DFT results

a-GeS2, reaction Ge-S + HCl → Ge-Cl + H-S of one molecule with one Ge-S bond, scission of a representative 2.27 Å bond, with 4 S around the attacked germanium and 2 Ge subtending 82° at the leaving sulfur | r2SCAN+rVV10 (remark: a learned potential made the glass; a higher saddle may lie on the way) | ZPE(TS) − ZPE(free gas) − ZPE(empty glass) 0.04 eV